Y2LuRu2In (I4/mmm); r2SCAN+SOC; theoretical electronic band gap: 0.0 eV
LaAu$_{3}$Cu$_{2}$ (P6/mmm); r2SCAN+rVV10; theoretical electronic band gap: 0.0 eV
CdGeO3 ilmenite (R-3); LDA; theoretical electronic band gap: 1.6 eV
B$_{6}$N$_{5}$As (Pmm2); PBEsol; theoretical electronic band gap: 0.0 eV
CsRbTe$_{2}$ (Pmc2$_{1}$); LDA (VWN); theoretical electronic band gap: 0.8 eV
GaBAs$_{2}$ (P$\bar{4}$m2), under an applied pressure of 3 GPa; r²SCAN; theoretical electronic band gap: 0.7 eV
Ga2NSb (Pmc21), -1.2% uniaxial strain along [100]; r²SCAN; theoretical electronic band gap: 0.0 eV
Ga3AlP3Sb (Amm2); r²SCAN; theoretical electronic band gap: 0.7 eV
PbSeS (Ima2); ωB97X; theoretical electronic band gap: 4.6 eV
BaSr$_{5}$Si$_{2}$O$_{10}$ (Fmm2); GW (G0W0@r2SCAN); theoretical electronic band gap: 5.7 eV
HfRuI6 (P-31m), +0.75% biaxial strain in the (0001) plane; HISS; theoretical electronic band gap: 3.0 eV
Cs$_{2}$SnHgBr$_{6}$ (R$\bar{3}$), biaxial ε$_{∥}$ = +1.2%, (0001) plane; evGW0@r2SCAN; theoretical electronic band gap: 1.3 eV
Ga$_{4}$NP$_{2}$Sb (Pmm2); HISS+SOC (remark: doubtful); theoretical electronic band gap: 0.2 eV
Ti$_{2}$Pt$_{2}$GeSi (R3m); evGW@r2SCAN; theoretical electronic band gap: 1.5 eV
Al$_{4}$N$_{3}$As (Pmm2); LDA; theoretical electronic band gap: 0.0 eV
La$_{2}$RuPd (Fm$\bar{3}$m); HSE12; theoretical electronic band gap: 0.0 eV